Calculated properties

With HSE, we obtain for a neutral Sn vacancy defect (v_Sn) (next to 6 Mg and 6 Sn) in rhombohedral Sn2Mg [R32] (supercell size: 24 atoms) (remark: doubtful) a near-Fermi-level density of states (DOS, window half-width ≈ 0.4 eV) of 0.429 states/eV per atom.
Calculations on Y4LuP5 [I4/m] with HSE yield a near-Fermi-level density of states (DOS, window half-width ≈ 0.4 eV) of 0.059 states/eV per atom.